{"compound": "monoclinic TiVO4", "space_group": "#11", "method": "LDA+U", "effective mass of electrons [m0]": 1.38}
{"compound": "rhombohedral SnS2", "space_group": "#166", "method": "PBEsol+D3(BJ)", "effective mass of electrons [m0]": 0.55}
{"compound": "monoclinic Li2BrI", "space_group": "#8", "method": "LDA", "effective mass of electrons [m0]": 0.36}
{"compound": "orthorhombic Fr2NiH3F", "space_group": "#42", "method": "r2SCAN", "effective mass of electrons [m0]": 0.64}
{"compound": "monoclinic W2S3Te", "space_group": "#10", "system": "two-dimensional structure, 3L", "method": "HSE06+D3", "effective mass of electrons [m0]": 0.52}
{"compound": "SrYAgSSe2", "space_group": "Cmcm", "method": "MS1", "effective mass of electrons [m0]": 0.64}
{"compound": "monoclinic Mg2Ag4SnGeSe8", "space_group": "#5", "method": "mBJ", "effective mass of electrons [m0]": 0.22}
{"compound": "Sc8Se6Te5S", "space_group": "Pm", "method": "r2SCAN+D3(BJ)", "effective mass of electrons [m0]": 0.63}
{"compound": "tetragonal MgCdZn2O4", "space_group": "#119", "method": "HSE06", "effective mass of electrons [m0]": 0.23}
{"compound": "SrPb2B3P3O15", "space_group": "C2", "method": "TM", "remark": "doubtful", "effective mass of electrons [m0]": 1.42}
{"compound": "trigonal In2TeSe", "space_group": "#164", "system": "two-dimensional structure, number of layers: 1", "method": "r2SCAN+D3(BJ)", "effective mass of electrons [m0]": 0.19}
{"compound": "monoclinic K2HSBr", "space_group": "#11", "method": "r2SCAN+D4", "effective mass of electrons [m0]": 0.41}